Computed values

According to DFT-LDA, a sheet of C3N2H4I in C2/m (2 layers) (remark: doubtful) has a hole mass (harmonic mean over directions) of 8.486 m_e.

According to HSE, tetragonal In2 P1 Sb1 in I-42d has a hole mass (harmonic mean over directions) of 0.115 m_e.

According to GGA-PBEsol, CsRbGeCl3Br in Amm2 (remark: doubtful) has a hole mass (harmonic mean over directions) of 0.196 m_e.

At the GGA-PBEsol level, rhombohedral Mg1 S3 Te2 Zn4 in R3m (remark: doubtful: the gap is so narrow that the bands may be inverted) shows a hole mass (harmonic mean over directions) of 0.329 m_e.